Computed values

Crystal & Space group & System & Theory & Energy relative to the unstrained cell [meV/atom] & Mean in-plane stress, positive in tension [GPa] \\
\hline
Mg$_2$CdZn$_3$Te$_6$ (magnesium cadmium zinc telluride) & P3m1, trigonal & +0.8% biaxial strain in the (0001) plane & DFT-PBEsol & 0.951 & 0.616 \\